With r2SCAN+rVV10, we obtain for a neutral Mn-on-Se antisite in MnNiSe2O8 [P-3m1] (36-atom cell, from the pure elements) (remark: not the ground state) a formation enthalpy of -2.37 eV. With PBEsol, we obtain for a substitutional zinc impurity at the indium site in orthorhombic Ca5Cu2In [Fmmm, no. 69] (substituted fraction x = 1/4) a lattice parameter a of 11.01 Å, a lattice parameter b of 11.03 Å, a c lattice constant of 14.43 Å, an average bond length at the dopant site (10 nearest neighbors) of 3.336 Å and a relative change in mean atomic volume of -0.957 %. Calculations on the tetragonal Cr4Al(110) surface [I4/m, no. 87] (4.5 Å thick film) with PBEsol+SOC (remark: doubtful) yield a workfunction of 4.02 eV. With r²SCAN, we obtain for a substitutional gallium impurity at the tin site in hexagonal Hf6MnSn2 [P-62m, no. 189] (substituted fraction x = 1/6) (remark: doubtful) a ΔE_sub of -0.08 eV. With r²SCAN, we obtain for monoclinic Ni3Ag6Sb2 [C2/m, no. 12] an electronic density of states near the Fermi level (within about 0.4 eV) of 0.490 states/eV per atom. Calculations on Mg substituting for Sn in IrSn2 [Fm-3m] (1 in 16) with r2SCAN+SOC yield an electronic density of states near the Fermi level (within about 0.4 eV) of 0.434 states/eV per atom. Calculations on a neutral In vacancy (site 4 of 5) in In5AlN5As [P3m1] (36-atom cell) with HISS yield a calculated energy of the lowest unoccupied state relative to the highest occupied state of 0.000 eV. Calculations on monoclinic Pb3Hg3SeTe2S3 [Cm, no. 8] with HSE06 yield a calculated band gap E_g of 1.11 eV. With HSE06, we obtain for orthorhombic Fe5Co3B8 [Pmm2, no. 25] an electronic density of states near the Fermi level (within about 0.4 eV) of 0.236 states/eV per atom, a near-E_F spin polarization of -25.82 % and a maximum local spin moment of 2.506 μ_B. Calculations on a substitutional vanadium impurity at the silicon site (site 1 of 3) in hexagonal ordered Si0.5Ge0.5 [P6_3mc, no. 186] (substituted fraction x = 1/18) with AM05 (remark: doubtful: the moment doesn't fit the electron count, so bands are partly filled on this k-mesh) yield a total spin moment per cell of 1.494 μ_B and a maximum local spin moment of 1.601 μ_B. Calculations on a substitutional ruthenium impurity at the cobalt site in hexagonal Nb2CoNi3 [P6_3/mmc, no. 194] (substituted fraction x = 1/6) with r²SCAN yield a ΔE_sub of -0.12 eV. Calculations on a substitutional palladium impurity at the sodium site in rhombohedral NaAlPb2O6 [R3, no. 146] (substituted fraction x = 1/4) with SCAN (remark: doubtful: the moment doesn't fit the electron count, so bands are partly filled on this k-mesh) yield a total spin moment per cell of 1.633 μ_B and a maximum local spin moment of 1.379 μ_B. With PBEsol, we obtain for a neutral Sn vacancy in SnZrCl6 [R-3] (32-atom cell, from the pure elements) a formation enthalpy of 3.36 eV. Calculations on orthorhombic Pb4Si4Ge5C3 [Imm2, no. 44] with r²SCAN yield an avg. distance from C to its 4 NNs of 2.127 Å. Calculations on a substitutional zinc impurity at the thallium site (next to 2 At and 4 Br) in orthorhombic Tl4Br3At [Cmmm, no. 65] (substituted fraction x = 1/16) with RS-DDH yield a calculated energy of the lowest unoccupied state relative to the highest occupied state of 1.325 eV, a total spin moment per cell of 1 μ_B and a maximum local spin moment of 0.395 μ_B. Calculations on the monoclinic IrAsTe(100) surface [P2_1/c, no. 14] (12.4 Å thick film) with HISS+SOC yield a calculated band gap E_g of 1.15 eV. Calculations on a substitutional arsenic impurity at the aluminum site in gamma-TiAl (doped with 6.25% arsenic) with r²SCAN yield an electronic density of states near the Fermi level (within about 0.4 eV) of 0.754 states/eV per atom. Calculations on a neutral vacant gallium site in orthorhombic Mn3Ir4Ga [Pmmm, no. 47] (32 atoms/cell) with PBEsol (remark: doubtful) yield a mean radial displacement of the defect's first coordination shell (positive outward) of -0.052 Å and a max. displacement of host atoms of 0.075 Å. Calculations on the rhombohedral Ti4C(10-11) surface [R-3m, no. 166] (5.1 Å thick film) with vdW-DF-cx yield an electronic density of states near the Fermi level (within about 0.2 eV) of 1.267 states/eV per atom. Calculations on tetragonal HgZn2Te3 [I-4m2, no. 119] with MS1 yield a conduction-band effective mass of 0.04 mₑ. With r²SCAN, we obtain for a substitutional platinum impurity at the iridium site in tetragonal Mg3ZrIr4 [P4/mmm, no. 123] (substituted fraction x = 1/16) a ΔE_sub of -0.95 eV. Calculations on the rhombohedral Mg3Au2Ag2(0001) surface [R-3m, no. 166] (13.4 Å thick film) with PBEsol (remark: doubtful) yield an electronic density of states near the Fermi level (within about 0.2 eV) of 0.274 states/eV per atom. With vdW-DF3-opt1, we obtain for Cd substituting for Hg (site 2 of 5) in Hg5ZnS6 [P3m1] (1 in 20) a ΔE_sub of -0.98 eV. Calculations on cubic SrReF6 [Fm-3m, no. 225] with r²SCAN yield a formation enthalpy of -3.06 eV/atom. With rVV10, we obtain for a substitutional tellurium impurity at the bromine site (next to 2 Ge and 1 Mn) in monoclinic Mn2GeBr6 [C2/m, no. 12] (substituted fraction x = 1/24) a total spin moment per cell of 39 μ_B and a maximum local spin moment of 4.511 μ_B. With r²SCAN, we obtain for a substitutional boron impurity at the silicon site in orthorhombic Cu2SiS3 [Cmc2_1, no. 36] (substituted fraction x = 1/6) a lattice parameter a of 10.80 Å, a lattice parameter b of 6.315 Å, a c lattice constant of 6.009 Å, an average bond length at the dopant site (4 nearest neighbors) of 1.972 Å and a relative change in mean atomic volume of -2.123 %. Calculations on Cd2Al3InO8 [R-3m] with PBEsol yield a direction-averaged hole mass m_h (harmonic mean) of 1.753 mₑ, a G_VRH of 66.34 GPa, an aggregate Young's modulus Y (VRH) of 175.8 GPa, a highest zone-center phonon frequency of the computed cell of 696.7 cm-1, an excess enthalpy over a mechanical mixture of Fd-3m CdIn2O4 and Fd-3m CdAl2O4 of 18.11 meV/atom and a ν_VRH of 0.325. With LDA, we obtain for monoclinic GeSi5 [P2_1/m, no. 11] (remark: doubtful: it includes the strain energy of another functional's geometry) a formation enthalpy of 0.01 eV/atom. Calculations on a neutral Co vacancy (site 2 of 4) in Ti3TaCo8 [R3m] (36-atom cell, from the pure elements) with r²SCAN (remark: doubtful) yield a formation enthalpy of 2.04 eV. Calculations on the perovskite LaNiO3(11-20) surface [R-3c, no. 167] (5.4 Å thick film) with r²SCAN yield an IP of 5.77 eV. With PBEsol, we obtain for orthorhombic Zr2V2CuAg3Ga8 [Fmm2, no. 42] an electronic density of states near the Fermi level (within about 0.4 eV) of 0.640 states/eV per atom, a near-E_F spin polarization of 5.49 %, a maximum local spin moment of 0.442 μ_B and an excess enthalpy over a mechanical mixture of P4mm ZrVCu2Ga4 and P4mm ZrVAg2Ga4 of 13.43 meV/atom. Calculations on the hexagonal NaSe(11-20) surface [P6_3/mmc, no. 194] (4.7 Å thick film) with GW (G0W0@r2SCAN) yield a calculated direct gap E_g,dir of 3.795 eV.